- clean Si(100)-p(2×2) with buckled dimers, surface Si atom (bonded to 3 Si, and to Zr of the adsorbate; 0.2 Å below the adsorbate-free surface's top heavy atom; one of 2 alike) beside reacted ZrCl4 (split into Cl2Zr (on Si) and 2 × Cl (on Si)), coverage 0.85 per nm²: r2SCAN+rVV10 (remark: other products may be lower) shortest bond length Si-Si 2.37 Å, longest bond length Si-Si 2.43 Å, bond length Si-Zr (to the adsorbate) 2.66 Å